With HSE06 with r2SCAN's spin-orbit shift, we obtain for a vertical MoSeS/PtTeS heterostructure of monolayers a theoretical lower sheet's gap of 1.23 eV and a theoretical upper sheet's gap of 1.94 eV. With HSE06 with r2SCAN's spin-orbit shift, we obtain for PbFI on PtSe2 a theoretical lower sheet's gap of 1.74 eV and a theoretical upper sheet's gap of 2.77 eV. With HSE06 with r2SCAN's spin-orbit shift, we obtain for a vertical MoSe$_{2}$/WSSe heterostructure of monolayers a theoretical lower sheet's gap of 1.90 eV and a theoretical upper sheet's gap of 1.79 eV. With HSE06 with r2SCAN's spin-orbit shift, we obtain for a vertical ZrSe$_{2}$/MoS$_{2}$ heterostructure of monolayers a theoretical lower sheet's gap of 2.07 eV and a theoretical upper sheet's gap of 1.08 eV. Calculations on a vertical MoSe$_{2}$/MoTe$_{2}$ heterostructure of monolayers with HSE06 with r2SCAN's spin-orbit shift yield a theoretical lower sheet's gap of 1.37 eV and a theoretical upper sheet's gap of 1.79 eV. With HSE06 with r2SCAN's spin-orbit shift, we obtain for HfNBr on BiOBr a theoretical lower sheet's gap of 3.08 eV and a theoretical upper sheet's gap of 2.97 eV. Calculations on a vertical Bi$_{2}$Te$_{3}$/MoS$_{2}$ heterostructure of monolayers with HSE06 with r2SCAN's spin-orbit shift yield a theoretical lower sheet's gap of 2.07 eV. Calculations on a vertical GaGeTe/InSe heterostructure of monolayers with HSE06 with r2SCAN's spin-orbit shift yield a theoretical lower sheet's gap of 2.39 eV and a theoretical upper sheet's gap of 1.58 eV. Calculations on antimonene on WSi2N4 with HSE06 with r2SCAN's spin-orbit shift yield a theoretical lower sheet's gap of 2.73 eV and a theoretical upper sheet's gap of 1.47 eV. With HSE06 with r2SCAN's spin-orbit shift, we obtain for a vertical MoTeSe/GaSe heterostructure of monolayers a theoretical lower sheet's gap of 2.98 eV and a theoretical upper sheet's gap of 1.59 eV. Calculations on ZrSeS on MoSe2 with HSE06 with r2SCAN's spin-orbit shift yield a theoretical lower sheet's gap of 1.79 eV and a theoretical upper sheet's gap of 1.38 eV. Calculations on a vertical PtSe$_{2}$/ZrSe$_{2}$ heterostructure of monolayers with HSE06 with r2SCAN's spin-orbit shift yield a theoretical lower sheet's gap of 1.08 eV and a theoretical upper sheet's gap of 1.74 eV.